Simulation summary

Hf2ZrC3 (P-3m1, No. 164), (10-10) slab, film 11.4 angstroms in thickness
functional: PW91
remark: doubtful: it includes the strain energy of another functional's geometry
surface energy σ: 3.8 J m⁻²

Si2CGe (Pmm2, No. 25), N_C, substitution level 1/8
functional: r2SCAN
ΔE_sub: 0.2 eV

Mg3Zn2O5 (Immm), (001) surface, 22.7 Å film
functional: PBE
mean nearest-neighbour distance: 2.104 Å
slab thickness between the outermost nuclei: 21.00 Å
minimum interatomic distance: 2.029 Å

TiSi (Cmmm), (100) surface, 5.4 Å film
functional: PBEsol
electron work function: 4.0 eV